We ran ωB97X-D3(BJ) on gaseous SiF3(NHtBu)⁻ (doublet, anion of: (tert-butylamino)trifluorosilane) (remark: the ion is at best metastable) and found that its minimum Si–F distance between central atom and ligand is 1.655 Å, its longest Si–F distance from the central atom to a ligand is 1.708 Å, its r(Si-N) is 1.752 Å, its smallest ∠(F–Si–F) is 93 deg, its largest ∠F–Si–F is 168 deg and its narrowest F–Si–N angle is 92 deg. When W_Mo in orthorhombic molybdenum mononitride [Pnma, orthorhombic] is calculated with PBEsol on r2SCAN geometries (remark: not checked against measurements; the perfect host can distort, which makes this less sure), the W impurity formation energy, referenced to bulk W and bulk Mo is 0.37 eV. We ran CCSD(T)//ωB97X-D3(BJ) on formation of rearranged TeO2(OH)⁺ from TeO2(OH)2 by electron impact in the gas phase (other products: OH + 2e⁻) (remark: not checked against measurements) and found that its 0 K thermochemical threshold energy is 12.29 eV. We ran r2SCAN+rVV10 on a 4-atom Re cluster on graphene (lowest form found, unreacted with the surface) (remark: this method missed its lab check) and found that its energy per atom to break the cluster up completely into isolated adatoms on the surface is 3.35 eV, its energy cost of splitting off one atom as an isolated adatom is 4.85 eV, its formation energy per metal atom (reference: bulk metal) is 4.39 eV, its binding energy per atom relative to free atoms (positive = bound) is 3.57 eV and its energy to split into supported clusters of 2 and 2 atoms is 4.19 eV.